Simulation summary

Li2AgCrCl6 (space group R3) was studied in r2SCAN+U, where its Cr magnetic moment equals 2.77 μB.

Within r2SCAN+U, Mn2FeAlO6 (space group P1) is found to have a Fe magnetic moment of -3.90 μB.